With transition-state theory on optB88-vdW//r2SCAN+rVV10, we obtain for the reaction AlMe3 → C3H8Al* + H* (by C-H scission; AlMe3 = trimethylaluminium) on clean W(110) surface (1.13 nm² slab cell, gas phase at 10 Pa) (remark: r2SCAN+rVV10 missed its lab check on sticking probabilities; a lower path may exist; with estimated vibrations) a log10 of the net rate per site in s⁻¹, ignoring competing reactions (150 °C) of 4.5, a log10 of the net rate per site in s⁻¹, ignoring competing reactions (250 °C) of 4.4, a log10 of the net rate per site in s⁻¹, ignoring competing reactions (350 °C) of 4.4 and a log10 of the net rate per site in s⁻¹, ignoring competing reactions (450 °C) of 4.4.
Calculations on the reaction O-[C4H12NSi]* + Mo(NMe2)4 → O-Mo(NMe2)3* + [C4H12NSi]NMe2 (Mo(NMe2)4 = tetrakis(dimethylamido)molybdenum) at a full inhibitor layer of bis(dimethylamino)dimethylsilane (bound by SiMe2(NMe2)2 + H* → SiC4H12N* + C2H7N; 1.8 per nm²) on non-crystalline Al<sub>2</sub>O<sub>3</sub> with 7.2 surface OH groups per square nanometer (1.11 nm² slab cell, gas phase at 10 Pa) with transition-state theory on r2SCAN+rVV10 (remark: not checked against measurements; an unconfirmed saddle; its electronic state is in doubt; one patch of a glass that a learned potential made; the slab has a lower form; with estimated vibrations) yield a log10 of the net rate per site in s⁻¹, ignoring competing reactions (150 °C) of -29.5, a log10 of the net rate per site in s⁻¹, ignoring competing reactions (250 °C) of -24.9 and a log10 of the net rate per site in s⁻¹, ignoring competing reactions (350 °C) of -21.7.
With transition-state theory on rev-vdW-DF2//r2SCAN+rVV10, we obtain for the reaction [C5H7O2]* + Ru(cymene)(chd) → [C5H7O2]Ru(cymene)* + chd (Ru(cymene)(chd) = (1,3-cyclohexadiene)(p-cymene)ruthenium) at a full inhibitor layer of acetylacetone (enol) (bound by Hacac + NH2* → C5H7O2* + NH3; 3.4 per nm²), less one molecule per cell, on a-Si<sub>3</sub>N<sub>4</sub> with an areal density of 4.3 per nm² for NH<sub>2</sub> and 4.3 per nm² for NH (1.16 nm² slab cell, gas phase at 10 Pa) (remark: not checked against measurements; a spectator ligand has slipped on or left its metal; crowded by its periodic images; from a constrained structure, not a true saddle; its edge-sharing tetrahedra may be unusually reactive; one patch of a glass that a learned potential made; the products lie above the transition state; the slab has a lower form; with estimated vibrations) a log10 of the net rate per site in s⁻¹, ignoring competing reactions (150 °C) of -24.5, a log10 of the net rate per site in s⁻¹, ignoring competing reactions (250 °C) of -19.9 and a log10 of the net rate per site in s⁻¹, ignoring competing reactions (350 °C) of -16.7.
Calculations on the reaction O-H* + Ti(NMe2)4 → O-Ti(NMe2)3* + HNMe2 (Ti(NMe2)4 = tetrakis(dimethylamido)titanium) at a full inhibitor layer of bis(dimethylamino)dimethylsilane (bound by SiMe2(NMe2)2 + H* → SiC4H12N* + C2H7N; 2.1 per nm²) on non-crystalline SiO<sub>2</sub> with 4.1 surface OH groups per square nanometer (1.45 nm² slab cell, gas phase at 10 Pa) with transition-state theory on ωB97M-V//r2SCAN+rVV10 (remark: not checked against measurements; an unconfirmed saddle; one patch of a glass that a learned potential made; the slab has a lower form; with estimated vibrations) yield a log10 of the net rate per site in s⁻¹, ignoring competing reactions (150 °C) of -0.3, a log10 of the net rate per site in s⁻¹, ignoring competing reactions (250 °C) of -1.0 and a log10 of the net rate per site in s⁻¹, ignoring competing reactions (350 °C) of -1.4.
Calculations on the reaction SiH3(nBu) → SiH2(nBu)* + H* (SiH3(nBu) = butylsilane) on bare Ru(0001) (1.01 nm² cell, gas at 10 Pa) with transition-state theory on rev-vdW-DF2//r2SCAN+rVV10 (remark: this method missed its lab check on sticking probabilities; an upper limit; no saddle was found; other bonds change too) yield a log10 of the net rate per site in s⁻¹, ignoring competing reactions (150 °C) of 4.4, a log10 of the net rate per site in s⁻¹, ignoring competing reactions (250 °C) of 4.4, a log10 of the net rate per site in s⁻¹, ignoring competing reactions (350 °C) of 4.4 and a log10 of the net rate per site in s⁻¹, ignoring competing reactions (450 °C) of 4.3.